Computed values

amorphous HfO2 with 6.7 OH per nm², reaction O-H* + Hf(NMe2)4 → O-Hf(NMe2)3* + HNMe2 (Hf(NMe2)4 = tetrakis(dimethylamido)hafnium) at a full inhibitor layer of 1-octanethiol (bound by OctSH + OH* → C8H17S* + H2O; 4.2 per nm²), less one molecule per cell,, 1.19 nm² cell
functional: r2SCAN+rVV10
remark: an unconfirmed saddle; one patch of a glass that a learned potential made
transition-state H–N distance (reacting atoms): 1.43 Å
transition-state Hf–O distance (reacting atoms): 4.04 Å
transition-state O–H distance (reacting atoms): 1.11 Å
transition-state Hf–N distance (reacting atoms): 2.18 Å

bare Cu(111) slab, (cyclopentadienyl)trimethoxohafnium adsorbed on a full inhibitor layer of acetic acid (bound by AcOH → C2H3O2* + ½ H2; 6.7 per nm²), less one molecule per cell,, slab cell with a surface area of 1.48 nm²
functional: rev-vdW-DF2//r2SCAN+rVV10
remark: not checked against measurements
adsorption energy of the intact molecule, negative when bound: -0.63 eV